At the PET-OMat-S (machine-learned potential) level, MnSO4 (Cmcm) (-1.2% biaxial strain in the (001) plane) shows an energy relative to the unstrained cell of 1.532 meV/atom and a mean in-plane stress, positive in tension of -1.623 GPa.
At the PBEsol level, Nb3TaVN5 (Cm) (-2% biaxial strain in the (001) plane) shows an energy relative to the unstrained cell of 19.65 meV/atom and a mean in-plane stress, positive in tension of -15.64 GPa.
At the r2SCAN level, Na4TeO5 (I4) (+1% biaxial strain in the (110) plane) shows an energy relative to the unstrained cell of 0.876 meV/atom and a mean in-plane stress, positive in tension of 1.079 GPa.
At the rev-vdW-DF2 level, monoclinic Bi4Pb4Se5Te5 (Pm) ((001) in-plane biaxial strain of +0.8%) shows an energy relative to the unstrained cell of 0.743 meV/atom and a mean in-plane stress, positive in tension of 0.524 GPa.
According to r2SCAN+D3(BJ)-ATM, beta-MoB (uniaxial [010] strain of +1.6%) has an energy relative to the unstrained cell of 3.428 meV/atom and a uniaxial stress, positive in tension of 6.522 GPa.
According to PBEsol, monoclinic Al8N4AsP3 (Cm) ([010] axis strained by +2.25%, remaining dimensions unchanged) has an energy relative to the unstrained cell of 4.498 meV/atom and a uniaxial stress, positive in tension of 4.450 GPa.
According to CHGNet 0.3.0 (machine-learned potential), orthorhombic MoW3Si2 (Fmm2) ([100] axis strained by +2%, remaining dimensions unchanged) has an energy relative to the unstrained cell of 4.890 meV/atom and a uniaxial stress, positive in tension of 5.289 GPa.
At the PET-OMat-S (machine-learned potential) level, L21 GaMnCo2 ((001) in-plane biaxial strain of +1.2%) shows an energy relative to the unstrained cell of 2.612 meV/atom and a mean in-plane stress, positive in tension of 2.959 GPa.
According to MACE-MPA-0 (machine-learned potential), orthorhombic Cd3Mg2S3Se2 (Imm2) (uniaxial [001] strain of +1%) has an energy relative to the unstrained cell of 0.195 meV/atom and a uniaxial stress, positive in tension of 0.237 GPa.
At the r2SCAN level, tetragonal Ag2Cs3I (P4/mmm) ([100] axis strained by +3%, remaining dimensions unchanged) shows an energy relative to the unstrained cell of 2.048 meV/atom and a uniaxial stress, positive in tension of 0.519 GPa.
At the PBEsol level, LiLa2NbO6 (P21/c) (+1.2% biaxial strain in the (001) plane) shows an energy relative to the unstrained cell of 1.720 meV/atom and a mean in-plane stress, positive in tension of 1.850 GPa.
According to EAM (force field), gamma′-Co3Al ((001) in-plane biaxial strain of +3%, no out-of-plane cell relaxation) has an energy relative to the unstrained cell of 19.27 meV/atom and a mean in-plane stress, positive in tension of 8.921 GPa.
According to r2SCAN+D3(BJ), rhombohedral Sb2Se2Te (R3m) (strained +1.5% in shear between [11-20] and [1-100]) has an energy relative to the unstrained cell of 0.645 meV/atom and a shear stress of 0.478 GPa.
At the PET-OMAD-S (machine-learned potential) level, pyrochlore-type In2Si2O7 (strained +3.6% in shear between [001] and [110]) shows an energy relative to the unstrained cell of 3.121 meV/atom and a shear stress of 2.879 GPa.
At the PET-OMat-S (machine-learned potential) level, tetragonal Sn2InLu (P4/nmm) (strained +1.5% in shear between [110] and [001]) shows an energy relative to the unstrained cell of 0.284 meV/atom and a shear stress of 0.240 GPa.
According to r2SCAN, rhombohedral AgPd4 (R-3m) (uniaxial [11-20] strain of +1%) has an energy relative to the unstrained cell of 0.722 meV/atom and a uniaxial stress, positive in tension of 1.204 GPa.
At the HSE06 level, rhombohedral Sb4Te3 (R-3m) (strained +5.4% in shear between [11-20] and [0001]) shows an energy relative to the unstrained cell of 7.688 meV/atom and a shear stress of 1.371 GPa.
According to EAM (force field), tetragonal Al5Ni4Pt (P4/m) ((001) in-plane biaxial strain of -2%) (remark: doubtful: it relaxed to a cell whose proportions differ from the given one's by over 8%) has an energy relative to the unstrained cell of 0.996 meV/atom and a mean in-plane stress, positive in tension of -0.530 GPa.
At the PET-OMat-S (machine-learned potential) level, NaBrF2 (R-3m) (-1.2% biaxial strain in the (0001) plane) shows an energy relative to the unstrained cell of 0.671 meV/atom and a mean in-plane stress, positive in tension of -0.486 GPa.
According to r2SCAN, M'-YTaO4 (P2/c) (+1.2% shear strain between [100] and [010]) has an energy relative to the unstrained cell of 0.410 meV/atom and a shear stress of 0.891 GPa.
At the PET-OMat-S (machine-learned potential) level, Mn3Ge (Pm-3m) (-3% uniaxial strain along [001]) shows an energy relative to the unstrained cell of 2.607 meV/atom and a uniaxial stress, positive in tension of -2.156 GPa.
At the PET-MAD-S 1.6+D3(BJ) (machine-learned potential) level, hexagonal SnCa6Sr6Si5 (P-6) ((0001) in-plane biaxial strain of +1.5%, no out-of-plane cell relaxation) shows an energy relative to the unstrained cell of 3.882 meV/atom and a mean in-plane stress, positive in tension of 1.312 GPa.
According to PET-OMat-S (machine-learned potential), Cs2RuCl5Br (I4mm) (+1.5% uniaxial strain along [100], other dimensions held) has an energy relative to the unstrained cell of 0.383 meV/atom and a uniaxial stress, positive in tension of 0.236 GPa.
According to CHGNet 0.3.0 (machine-learned potential), monoclinic AlTaSi (P21/m) ((010) in-plane biaxial strain of -0.75%) has an energy relative to the unstrained cell of 0.450 meV/atom and a mean in-plane stress, positive in tension of -0.601 GPa.